Simulation summary

With collision-limit rate theory on PW6B95-D3(BJ)//ωB97X-D3(BJ), we obtain for the homogeneous gas reaction in which NbH₃Cl₂ and BH₃ swap ligands to yield NbH₄Cl and BH₂Cl (remark: not checked against measurements; no saddle was found, and the real rate may be far lower; the pair may be trapped as a complex) a base-10 logarithm of an upper limit to the limiting high-pressure rate constant k_∞ in cm³ molecule⁻¹ s⁻¹ at 100 °C of -23.7, a base-10 logarithm of an upper limit to the limiting high-pressure rate constant k_∞ in cm³ molecule⁻¹ s⁻¹ at 200 °C of -20.4, a base-10 logarithm of an upper limit to the limiting high-pressure rate constant k_∞ in cm³ molecule⁻¹ s⁻¹ at 300 °C of -18.2 and a base-10 logarithm of an upper limit to the limiting high-pressure rate constant k_∞ in cm³ molecule⁻¹ s⁻¹ at 400 °C of -16.6.